Within r²SCAN-D4//ωB97X-D3(BJ), the gas-phase dissociative ionization e⁻ + WO2Me → W(O)Me + O⁺ + 2 e⁻ (remark: not checked against measurements) is found to have a 0 K thermochemical threshold energy of 21.35 eV. gas-phase dissociative attachment (e + Zn(OAc)2 → OAc⁻ + Zn(OAc)) was studied in B2GP-PLYP-D3(BJ)//ωB97X-D3(BJ) (remark: not checked against measurements), where its 0 K thermochemical threshold energy equals 1.24 eV. Within r²SCAN-D4//ωB97X-D3(BJ), the gas-phase dissociative electron attachment e⁻ + Sn(O)Me2 → Sn(O)Me + CH3⁻ (remark: not checked against measurements) is found to have a 0 K thermochemical threshold energy of 2.14 eV. the gas-phase electron–SiF2ClI collision process yielding the SiF2I⁺ fragment ion, a neutral Cl atom and 2 free electrons was studied in r²SCAN-D4//ωB97X-D3(BJ) (remark: not checked against measurements), where its 0 K thermochemical threshold energy equals 12.92 eV. Within r²SCAN-D4//ωB97X-D3(BJ), the gas-phase dissociative electron attachment e⁻ + IrCp(PMe3) → Ir(PMe3) + Cp⁻ (remark: not checked against measurements) is found to have a 0 K thermochemical threshold energy of 1.46 eV. dissociative electron attachment to gas-phase SnHI3 yielding SnI3⁻ + H was studied in CCSD(T)//ωB97X-D3(BJ) (remark: not checked against measurements), where its 0 K thermochemical threshold energy equals -1.21 eV. the gas-phase dissociative electron attachment e⁻ + MoO2(OEt) → MoO(OEt) + O⁻ was studied in CCSD(T)//ωB97X-D3(BJ) (remark: not checked against measurements; some of this molecule's thresholds have a large triples correction), where its 0 K thermochemical threshold energy equals 5.04 eV. Within CCSD(T)//ωB97X-D3(BJ), the SiO + H⁻ channel of DEA to gaseous Si(O)H (remark: not checked against measurements) is found to have a 0 K thermochemical threshold energy of 0.16 eV. Within B2GP-PLYP-D3(BJ)//ωB97X-D3(BJ), the gas-phase ion-pair formation e⁻ + GeMe → Ge⁺ + CH3⁻ + e⁻ (remark: not checked against measurements) is found to have a 0 K thermochemical threshold energy of 10.33 eV. Within PBE0-D3(BJ)//ωB97X-D3(BJ), the gas-phase dissociative ionization e⁻ + SiCl2(OMe2) → SiCl(OMe2)⁺ + Cl + 2 e⁻ (remark: not checked against measurements) is found to have a 0 K thermochemical threshold energy of 10.32 eV. the electron-impact fragmentation of MoBr(CO)2 gas into the cation Mo(CO)2⁺ and the atomic anion Br⁻ was studied in B2GP-PLYP-D3(BJ)//ωB97X-D3(BJ) (remark: not checked against measurements; a ground state's spin is unsure), where its 0 K thermochemical threshold energy equals 7.52 eV. the gas-phase dissociative ionization e⁻ + ZrCl4(PMe3) → ZrCl3(PMe3) + Cl⁺ + 2 e⁻ was studied in B2GP-PLYP-D3(BJ)//ωB97X-D3(BJ) (remark: not checked against measurements), where its 0 K thermochemical threshold energy equals 17.64 eV.